First-principles data

formula, symmetry, method, result
HgO2PbTl2, P2_1/m, r2SCAN+rVV10, thallium 6s occupation number per atom 1.6; mean energy of the filled thallium 6s states measured from the valence band edge -4.63 eV; thallium 6p occupation number per atom 1.1; mean energy of the filled thallium 6p states measured from the valence band edge -3.32 eV; lead 6s occupation number per atom 1.7; mean energy of the filled lead 6s states measured from the valence band edge -6.45 eV
Au6CaPd, P4/mmm, r²SCAN, "unscreened Drude plasma energy 5.69 eV; minimum principal-axis bare plasma energy ħω_p,min 5.56 eV; −ε′/ε″ (633 nm) 0.74; solar absorptivity of the opaque material 31 %; daylight transmittance of a 10 nm film 37 %; width of the hyperbolic region 0.00 eV"